Simulation summary

The 12 O atoms (those within 4 Å of the defect) at an O vacancy (charge 0; the missing O was bonded to 1 In and 3 Zn; nearest metals Zn at 1.7 Å, Zn at 1.9 Å, In at 2.0 Å, Zn at 2.5 Å and Ga at 3.5 Å) in glassy InGaZnO₄ was studied in r²SCAN (remark: not checked against measurements; a learned potential made the glass; it may ionize in a larger cell), where its average initial-state O 1s BE shift vs. the same atoms in the defect-free cell equals 0.04 eV.